Calculated properties

the reaction AlH2(acac)* → AlH(acac)* + H* on Ru(0001) (acac: acetylacetonate) was studied in harmonic transition-state theory on RPBE//rev-vdW-DF2, where its log10 k_f(200 °C) in s⁻¹ equals 12.8, its log10 k_f(300 °C) in s⁻¹ equals 12.9, its log10 k_f(400 °C) in s⁻¹ equals 13.0, its log10 of the reverse rate constant in s⁻¹ at 300 °C, per site at unit coverages equals 12.8 and its log10 of the reactive sticking coefficient at 300 °C equals 0.0.

dissociation of adsorbed SiHOC(CH3)(CHC(CH3)(O)) into acac* and SiH* on Mo(111) (acac: acetylacetonate) was studied in harmonic transition-state theory on optB88-vdW//rev-vdW-DF2 (remark: the same calculation in rev-vdW-DF2 missed its lab check on barriers; the barrier may be far too high, as the path may not begin at the reactant's lowest pose; no saddle, as the path falls straight to the products), where its log10 k_f(200 °C) in s⁻¹ equals 8.9, its log10 k_f(300 °C) in s⁻¹ equals 9.6, its log10 k_f(400 °C) in s⁻¹ equals 10.2 and its log10 of the reverse rate constant in s⁻¹ at 300 °C, per site at unit coverages equals 4.4.